Sn-for-Cu substitution at the (101)[010] symmetric tilt grain boundary in the θ phase CuAl2, most stable site, one solute atom per 0.92 nm²
functional: r2SCAN
remark: a lower structure of the clean boundary exists
nearest Cu neighbor distance of the Sn solute: 2.58 angstrom
nearest Al neighbor distance of the Sn solute: 2.68 angstrom
V_Vor(Sn solute): 17.1 Å^3